r2SCAN predicts that the beryllium–vacancy pair (V_C–Be_C) in C in Fd3̄m (minimum-energy configuration at every charge state) has a relaxation volume for q = -2, E_F at the VBM of 1.8 Å^3, a V_rel (q = -2, E_F = CBM) of 0.1 Å^3, a dΔE_f/dε for (001) in-plane biaxial strain (positive in tension), q = -2, ε_F = 0 at the VBM of -90 meV/%, a rate of change of the formation energy with uniaxial-stress tensile strain along [110], q = -2, Fermi energy at the valence band edge, lowest value over orientations of -137 meV/% and a strain coefficient of the formation energy (tension positive) for uniaxial loading along [110] with free lateral relaxation, most positive over orientations, charge -2, Fermi level at E_V of 48 meV/%.
CCSD(T)//ωB97X-D3(BJ) predicts that the gas-phase dissociation SnMe3Et → SnMe3 + C2H5 (remark: not checked against measurements) has a dissociation energy at 0 K of 2.85 eV.